Calculated properties

Q: What does rev-vdW-DF2 give for the reaction Rh(C2H4)2(acac)* + H* → Rh(C2H4)2* + Hacac* on Rh(100) (Hacac: acetylacetone (enol), acac: acetylacetonate) (remark: this method missed its lab check; the saddle is only one stage's, and another may be higher; DFT didn't follow the whole path)?
A: The ETS − EIS, with the reactants adsorbed separately as the initial state is 1.21 eV.

Task: estimate the DFT (r2SCAN) result for a defect pair of a Te atom occupying an As lattice site and a Si atom occupying an As lattice site in zinc-blende gallium arsenide (charge 0, Cs symmetry, local vibrational mode: the 2nd highest of 3).
Answer: mode kinetic energy fraction on the defect Si 0.79, fraction of the mode's kinetic energy on a Ga atom 2.37 Å from the defect's Si atom (larger fraction of 2 such atoms) 0.10, fraction of the mode's kinetic energy on a Ga atom 2.37 Å from the defect's Si atom (smaller fraction of 2 such atoms) 0.10 and displacement angle θ relative to ⟨110⟩ (defect Si) 0 °

Q: What does DFT-PBEsol give for a 3-atom Re cluster on monolayer h-BN (lowest form found, unreacted with the surface) (remark: the same calculation in r2SCAN+rVV10 missed its lab check)?
A: The energy released per atom when isolated adatoms aggregate into the cluster (positive if exothermic) is 3.49 eV, the energy cost of splitting off one atom as an isolated adatom is 4.89 eV, the energy per atom relative to the bulk metal is 5.20 eV and the average binding energy per atom of the supported cluster, free-atom reference (positive = bound) is 3.59 eV.

Q: What does r2SCAN+rVV10 on r2SCAN geometries give for Co interstitial in a-La2O3 (+3 charge state, Fermi level at the middle of the gap, averaged over supercells using the most stable site in each) (remark: not checked against measurements; a learned potential made the glass; charge or spin leaves the guest in some cells; an electronic state is unsure; the glass settled further in some cells)?
A: The E_sol (ref. bulk Co) is 1.71 eV and the dissolution energy with respect to a free Co atom is -3.18 eV.

Q: What does DFT (r2SCAN) give for a vacancy of O next to a vacancy of Si in Si2N2O [Cmc21] (in its lowest form at each charge) (remark: not checked against measurements)?
A: The lowest principal elastic dipole moment at charge -2 and EF = Ev (positive sign: defect expands the lattice) is 4.1 eV, the elastic dipole tensor, middle principal component, q = -2, EF at VBM, positive if the defect expands the lattice is 11.5 eV and the elastic dipole tensor, max. principal value (q = -2, EF at VBM, > 0 for expansion) is 13.0 eV.

Task: estimate the HSE06 on r2SCAN geometries result for an extra Ti atom in organosilicate glass (SiCOH), CH2 bridge fraction 25% (EF at midgap) (remark: not checked against measurements; the glass is a bond-switching model).
Answer: preferred charge state 1 e

Task: estimate the PBE0-D3(BJ)//ωB97X-D3(BJ) result for the gas-phase protolysis Ir(EtCp)(CO)2 + HCOOH → Ir(HCOO)(CO)2 + EtCpH (EtCpH: 1-ethylcyclopentadiene) (remark: the same calculation in ωB97M-V missed its lab check on activation energies; part of the path wasn't followed, so the barrier may be higher).
Answer: 298 K activation enthalpy for the singlet channel measured from the separated-reactant asymptote 81.7 kJ/mol

Task: estimate the r2SCAN on r2SCAN+rVV10 geometries result for a Cl atom (in AlCl2; bonded to Al) of the adsorbed product of the step AlCl3 → AlCl2* + Cl* on clean Co(0001) surface (at a coverage of 1.19/nm²) (remark: the product may have lower forms).
Answer: atoms-in-molecules (AIM) charge on Cl in the ground state -0.80 e, Bader charge on core-ionised Cl, counting the hole's positive charge -0.05 e and number of electrons gained by the adsorbate on core-hole formation from Bader analysis, which overestimates the charge transfer 0.85

Q: What does DFT (r2SCAN) give for vacancy-mediated Ga diffusion in OsAl [#221] (substitutional on the Al site, paired with V_Al) (remark: not checked against measurements; an upper bound; activation energies built on it missed their lab check)?
A: The migration barrier in all three dimensions is 4.08 eV and the highest saddle-point energy for solute jumps, relative to the most stable solute–vacancy pair is 3.50 eV.

Task: estimate the hybrid DFT (HSE06) result for a defect pair of a Ga atom occupying a Sn lattice site and an Al atom occupying a Sn lattice site in rutile tin dioxide [#136] (global-minimum configuration found for each charge state) (remark: the pair may not be bound; not checked against measurements).
Answer: (1-/2-) double acceptor level above the valence band 1.51 eV, pressure derivative of the (-1/-2) level position above the valence-band maximum 1 meV/GPa and ∂(E_CBM − ε(-1/-2))/∂P 54 meV/GPa

Task: estimate the ωB97M-V//r2SCAN+rVV10 result for the reaction Sc* + TaCl5(g) → [1 Ta in Sc's place, with 2 Cl adsorbed]* + ScCl3(g) at a top Sc atom (originally bonded to 5 O) on bare bixbyite-type Sc2O3(111) (surface area of 1.67 nm² per cell) (remark: not checked against measurements).
Answer: ΔE_rxn of the conversion -3.79 eV

Task: estimate the LAK on r2SCAN geometries result for an O atom (bonded to 3 In and 1 Zn; 3.26 Å from the defect) at an O vacancy holding one H (charge +1; as H on metal; the missing O was bonded to 3 In; nearest metals In at 2.0 Å, In at 2.3 Å, In at 3.4 Å, In at 3.6 Å and In at 3.8 Å) in amorphous In-Zn oxide (In:Zn = 2:1) (remark: such values missed their lab check; a learned potential made the glass).
Answer: nuclear quadrupole coupling constant C_Q of ¹⁷O 1.99 MHz

Task: estimate the r2SCAN on HSE06 geometries result for a defect pair of an O monovacancy and a Ti atom occupying a Zr lattice site in m-zirconium dioxide (charge 0, spin 1, on the O site with 3 Zr at a mean 2.09 Å, about C1 symmetry, nucleus: Zr with 6 O at 2.03 to 2.26 Å, 3.39 Å from the atom with the most spin) (remark: not checked against measurements).
Answer: quadrupole interaction constant eQV_zz/h for zirconium-91 -47.5 MHz

Task: estimate the HSE06 on r2SCAN geometries result for an O atom (bonded to 3 In and 1 Ga; 2.18 Å from the defect) at an O vacancy (charge +2; the missing O was bonded to 3 In and 1 Ga; nearest metals In at 2.0 Å, In at 2.1 Å, Ga at 2.3 Å, In at 2.5 Å and Ga at 3.3 Å) in non-crystalline In-Ga oxide of metal composition In:Ga = 1:1 (remark: such values missed their lab check; a learned potential made the glass).
Answer: nuclear quadrupole coupling constant C_Q of ¹⁷O 3.04 MHz

Q: What does DFT (r2SCAN) give for a free-standing 1.01 nm diameter [0001] nanowire of NbSi2 (niobium disilicide) [#180] (36 atoms/cell, cell formula Nb12Si24, 300 K, I ∥ wire axis, site-projected within atomic spheres) (remark: partly reconstructed from the ideal cut; magnetic here, unlike the bulk, perhaps spuriously; functionals differ widely on its moments; its moments gain little, and may vanish with more k-points)?
A: The fraction of the ballistic conductance carried by undercoordinated atoms is 86.0 %.

Task: estimate the LDA on PBEsol geometries result for randomly placed Hf vacancies in Hf2Si (dihafnium silicide) [#140] (6.2 defects per 100 lattice sites, i.e. 9% of the Hf sublattice) (remark: not fully relaxed).
Answer: density of states at the Fermi level 0.68 states/(eV atom)

Task: estimate the r2SCAN+rVV10 result for antipolar orthorhombic (Pbca) ZrO2 with Ba on 3.12% of the cation sites and W on 3.12% of the cation sites (stress-free, one quasi-random Zr30BaWO64 cell).
Answer: average Bader charge per Ba atom 1.54 e, average Bader charge per Zr atom 2.69 e, average Bader charge per W atom 3.13 e and average Bader charge per O atom -1.33 e

Q: What does hybrid DFT (HSE06) give for Rh on In's site in bixbyite In2O3 [Ia-3] (on the In site with 6 O neighbours at a mean 2.18 Å, net spin 2 μB at charge +2 and 1 μB at charge +1) (remark: the host itself traps this carrier about as well)?
A: The (2+/1+) double donor level above the valence band is 0.46 eV and the (2+/1+) double donor level below the conduction band is 2.14 eV.

Task: estimate the optB86b-vdW on r2SCAN geometries result for vacancy-mediated Sn diffusion in NbN (niobium nitride) [#187] (at a N lattice site with a paired N vacancy, rich limits bounded by the pure elements or by spontaneously forming vacancies, no competing compounds included) (remark: the same calculation in r2SCAN missed its lab check; an upper bound; diffusion in real samples may be far faster).
Answer: Q with thermal equilibrium vacancies (Nb-rich limit) 5.16 eV and Q with thermal equilibrium vacancies (N-rich limit) 7.83 eV

Q: What does HISS + one-dimensional multiphonon theory with HSE06 coupling give for a defect pair of a C atom occupying a Si lattice site and a B atom occupying a Si lattice site in β-silicon nitride (spin magnetic moments of 1 and 0 μB in charge states 0 and -1, respectively, metastable in charge state -1) (remark: the pair isn't bound at some charges; from an extrapolated curve; such values missed their lab check badly, and real capture can be far faster)?
A: The direct multiphonon-emission cross section for valence-band hole capture at 300 K, q = -1 is 7e-16 cm².

Task: estimate the RPBE//r2SCAN+rVV10 result for the reaction Hf(tfac)3* + Cl* → Hf vacancy + HfCl(tfac)3(g) (tfac = trifluoroacetylacetonate) at a top Hf atom (originally bonded to 4 O and 3 Cl) on chlorinated monoclinic HfO2(-111) surface at a Cl coverage of 9.2 nm⁻² (surface area of 1.31 nm² per cell) (remark: not checked against measurements; crowded by its periodic images; includes the strain of a crowded layer; may include a rearrangement of the surface).
Answer: energy change on desorption of the etch product -2.86 eV

Task: estimate the HSE06 ΔSCF on r2SCAN+rVV10 geometries result for a C atom (bonded to 3 H and Al; one of 2 alike) of intact adsorbed AlMe3 on bare amorphous Al2O3 (coverage 0.90 per nm²) (remark: its lab check passed, but had no case like this; one small patch, and a learned potential made the glass; at best metastable, as a reacted form is lower).
Answer: EB(C 1s) (adsorbate-free surface E_vac = 0, calibrated to one experimental line) 289.01 eV

Task: estimate the rev-vdW-DF2 result for the NH adsorbate on the NiAl(110) slab with mixed Al–Ni termination and a pre-existing adlayer of 7.5 Al(CH3) units per nm² (in-plane cell area 0.94 nm²) (remark: an adsorbed state may be short-lived).
Answer: closest N(ads)–Ni(surf) contact 2.01 angstrom, closest N(ads)–Al(surf) contact 2.01 angstrom and N-H bond length of the adsorbed species 1.02 angstrom

Q: What does RPBE//rev-vdW-DF2 give for the reaction Ir(MeCp)(cod)* → Ir(cyclo[C(CH2)CHCHCHCH])(cod)* + H* on Ir(111) precovered with 5.6 NH per nm² (1.61 nm² cell, cod: 1,5-cyclooctadiene) (remark: the layer has a lower arrangement that the search missed; the barrier may be too high, as the path starts above the reactants' lowest state; the search may have missed a lower arrangement of the layer; any barrier to entering the layer is left out)?
A: The apparent activation energy relative to the gas-phase reactant is 1.76 eV.